Calculated properties

HSE06 + transition-state theory with a kT/h prefactor gives a •Si≡O_3 centre near the Si(001)/SiO2 interface (model 2) (2.6 Å into the amorphous SiO2 from interface 1, total charge 0, reaction: Si• + H2 → Si-H + H) (remark: one path at one site in one model; the products have a lower arrangement; this method missed its lab check) a base-10 logarithm of the reverse rate constant (s⁻¹) including zero-point energy at 125 °C of 10.2 and a base-10 logarithm of the reverse rate constant (s⁻¹) including zero-point energy at 400 °C of 11.5.
r2SCAN + transition-state theory with a kT/h prefactor predicts that V_O near the interface of HfO2/SiO2 on Si0.75Ge0.25(001) pseudomorphically strained to Si (0.3 Å into the Si0.75Ge0.25 from interface 1, the upper (001) face of Si0.75Ge0.25 against SiO2, total charge +1, reaction: Si-H-Si → Si-Si + H on a nearby anion) (remark: one path at one site in one model; the products have a lower arrangement; not checked against measurements) has a base-10 logarithm of the reverse rate constant (s⁻¹) including zero-point energy at 125 °C of -1.8 and a base-10 logarithm of the reverse rate constant (s⁻¹) including zero-point energy at 400 °C of 4.4.
r2SCAN+rVV10 + transition-state theory with a kT/h prefactor gives a Si dangling bond (three Si back-bonds) near the interface of SiO2 on Si0.75Ge0.25(001) coherently strained to Si (0.8 Å into the Si0.75Ge0.25 from interface 2, total charge 0, reaction: Si• + HF → Si-F + H) (remark: one path at one site in one model; the released atom ends up bonded, not free; the products have a lower arrangement; not checked against measurements) a base-10 logarithm of the reverse rate constant (s⁻¹) including zero-point energy at 125 °C of -3.7 and a base-10 logarithm of the reverse rate constant (s⁻¹) including zero-point energy at 400 °C of 3.3.
RPBE + transition-state theory with a kT/h prefactor predicts that a threefold-coordinated Ga with a dangling bond, bonded to two As and one O, near the interface of Al2O3 on the cation-terminated In0.5Ga0.5As(001) surface (0.5 Å into the In0.5Ga0.5As from interface 2, the lower cation-terminated (001) face of In0.5Ga0.5As against Al2O3, total charge 0, reaction: Ga-H + HF → Ga-F + H2) (remark: one path at one site in one model; not checked against measurements) has a base-10 logarithm of the reverse rate constant (s⁻¹) including zero-point energy at 125 °C of 3.4 and a base-10 logarithm of the reverse rate constant (s⁻¹) including zero-point energy at 400 °C of 7.5.
HSE06 + transition-state theory with a kT/h prefactor predicts that a Si dangling bond (backed by two Si and one Ge, a centre of the Pb family) near the interface of SiO2 on Si0.5Ge0.5(001) strained to Si (0.9 Å into the Si0.5Ge0.5 from interface 1, total charge +1, reaction: Si-H + H on an anion → bare Si + H2) (remark: one path at one site in one model; this method missed its lab check) has a base-10 logarithm of the reverse rate constant (s⁻¹) including zero-point energy at 125 °C of 9.9 and a base-10 logarithm of the reverse rate constant (s⁻¹) including zero-point energy at 400 °C of 11.4.
r2SCAN + transition-state theory with a kT/h prefactor predicts that an N dangling bond (backed by two Si) near the interface of Si3N4 on the polar faces of Al0.25Ga0.75N (1.8 Å into the amorphous Si3N4 from interface 2, the N face, (000-1), of Al0.25Ga0.75N against Si3N4, total charge 0, reaction: among the atoms of N• + H2, a step that breaks N-H and N-H and forms N-Si, N-H and Si-H) (remark: one path at one site in one model; a more direct path may be much lower; the products have a lower arrangement; not checked against measurements) has a base-10 logarithm of the reverse rate constant (s⁻¹) including zero-point energy at 125 °C of 9.4 and a base-10 logarithm of the reverse rate constant (s⁻¹) including zero-point energy at 400 °C of 11.1.
HSE06 + transition-state theory with a kT/h prefactor predicts that Si dangling bond with two N and one O back bonds near the Si(001)/Si4O5N2 interface (1.9 Å into the amorphous Si4O5N2 from interface 1, total charge 0, reaction: Si-H + NH3 → Si-NH2 + H2) (remark: one path at one site in one model; a route with other bond changes is lower; an end point may not be fully relaxed; more than one step, with one saddle converged; not checked against measurements) has a base-10 logarithm of the reverse rate constant (s⁻¹) including zero-point energy at 125 °C of -19.7 and a base-10 logarithm of the reverse rate constant (s⁻¹) including zero-point energy at 400 °C of -6.1.
HSE06 + transition-state theory with a kT/h prefactor predicts that non-defect O atom near the interface of a-In2O3 with an a-HfO2 overlayer (6.5 Å into the amorphous In2O3 from interface 1, total charge +1, reaction: O-H → H on another O, sought towards the channel's middle) (remark: one path at one site in one model; the products have a lower arrangement; not checked against measurements) has a base-10 logarithm of the reverse rate constant (s⁻¹) including zero-point energy at 125 °C of 10.1 and a base-10 logarithm of the reverse rate constant (s⁻¹) including zero-point energy at 400 °C of 11.5.